## tetragonal Ca4MnO5 [No. 87]
r2SCAN+U, from the elastic constants results
longitudinal sound velocity vl (polycrystalline average): 7.83 km/s
vt (polycrystal): 4.60 km/s
θD from the elastic constants Cij: 642 K

## monoclinic Cu2Se2SnTe2Zn [No. 5]
r2SCAN+rVV10, from the elastic constants results
longitudinal sound velocity vl (polycrystalline average): 3.97 km/s
vt (polycrystal): 2.06 km/s
θD from the elastic constants Cij: 231 K